According to AM05, Ba4 S5 Se3 Si2 (P1) (remark: doubtful: it includes the strain energy of another functional's geometry) has an alloy formation enthalpy from the P21/m parent compounds Ba₂SiSe₄ and Ba₂SiS₄ of 17.16 meV per atom.